First-principles data

1. gaseous AsCl2Br, name: bromodichloroarsine: G0W0@ωB97X-D3(BJ)//ωB97X-D3(BJ) electron binding energy of occupied level 1, numbered downward from the highest with degenerate levels taken together 10.6 eV, electron binding energy of occupied level 2, numbered downward from the highest with degenerate levels taken together 11.2 eV, electron binding energy of occupied level 3, numbered downward from the highest with degenerate levels taken together 11.9 eV, electron binding energy of occupied level 4, numbered downward from the highest with degenerate levels taken together 12.5 eV, electron binding energy of occupied level 5, numbered downward from the highest with degenerate levels taken together 13.7 eV, electron binding energy of occupied level 6, numbered downward from the highest with degenerate levels taken together 14.3 eV
2. gaseous InO2, name: indium dioxide: G0W0@ωB97X-D3(BJ)//ωB97X-D3(BJ) (remark: not checked against measurements) electron binding energy of occupied level 1, numbered downward from the highest with degenerate levels taken together 10.0 eV, electron binding energy of occupied level 2, numbered downward from the highest with degenerate levels taken together 11.6 eV, electron binding energy of occupied level 3, numbered downward from the highest with degenerate levels taken together 12.5 eV, electron binding energy of occupied level 4, numbered downward from the highest with degenerate levels taken together 13.4 eV, electron binding energy of occupied level 5, numbered downward from the highest with degenerate levels taken together 14.1 eV, electron binding energy of occupied level 6, numbered downward from the highest with degenerate levels taken together 14.7 eV